Formula, Symmetry, Theory, Result
La2PbHfO6, R3, SevenNet-0 (machine-learned potential), cell volume per atom 16.8 Å^3/atom
C6H16O14, P-1, rVV10, directionally averaged hole effective mass (harmonic mean) 1.853 m_0